Computed values

formula & symmetry & method & result \\
\hline
Mn$_2$RhAuN & P4/mmm & r2SCAN & absolute value of the nuclear quadrupole coupling constant of gold 156 MHz; highest nuclear quadrupole resonance frequency of gold 77.9 MHz \\
BaHgSn2Cl8 & P-1 & r2SCAN+rVV10 & absolute value of the nuclear quadrupole coupling constant of mercury 482 MHz; highest nuclear quadrupole resonance frequency of mercury 242 MHz \\
CoIr$_4$Ga$_3$ & I4/mmm & r2SCAN & absolute value of the nuclear quadrupole coupling constant of iridium 73.3 MHz; highest nuclear quadrupole resonance frequency of iridium 38.4 MHz \\
HfOsP & P$\bar{6}$2m & r2SCAN & absolute value of the nuclear quadrupole coupling constant of osmium 45.0 MHz; highest nuclear quadrupole resonance frequency of osmium 23.5 MHz \\
MnCoIr$_2$ & I$\bar{4}$m2 & r2SCAN & absolute value of the nuclear quadrupole coupling constant of cobalt 18.7 MHz; highest nuclear quadrupole resonance frequency of cobalt 3.90 MHz \\
Sr2Au4Zn5 & Fmmm & r2SCAN & absolute value of the nuclear quadrupole coupling constant of gold 177 MHz; highest nuclear quadrupole resonance frequency of gold 88.8 MHz \\
RbHg$_2$BSe$_4$ & I222 & r2SCAN+rVV10 & absolute value of the nuclear quadrupole coupling constant of mercury 533 MHz; highest nuclear quadrupole resonance frequency of mercury 267 MHz; asymmetry parameter of the electric field gradient at B 0.28 \\
TiPd$_4$Au$_2$ & C2/m & r2SCAN & absolute value of the nuclear quadrupole coupling constant of gold 86.7 MHz; highest nuclear quadrupole resonance frequency of gold 44.1 MHz \\
CaIr$_2$Zn$_4$ & I4/mmm & r2SCAN & absolute value of the nuclear quadrupole coupling constant of iridium 637 MHz; highest nuclear quadrupole resonance frequency of iridium 318 MHz \\
CoIr$_2$ & Immm & r2SCAN & absolute value of the nuclear quadrupole coupling constant of iridium 80.2 MHz; highest nuclear quadrupole resonance frequency of iridium 44.2 MHz \\
Sr$_2$Pt$_4$AuSb$_3$ & P$\bar{4}$m2 & r2SCAN & absolute value of the nuclear quadrupole coupling constant of gold 124 MHz; highest nuclear quadrupole resonance frequency of gold 62.0 MHz \\
Rb$_2$LiHgCl$_5$ & Cmc2$_1$ & r2SCAN+rVV10 & absolute value of the nuclear quadrupole coupling constant of mercury 195 MHz; highest nuclear quadrupole resonance frequency of mercury 102 MHz \\